First-principles data

rVV10 run on NbSe2 [P6_3/mmc, No. 194], ultrathin sheet, 1 monolayer finished: electronic density of states near the Fermi level (within about 0.2 eV) = 0.909 states/eV per atom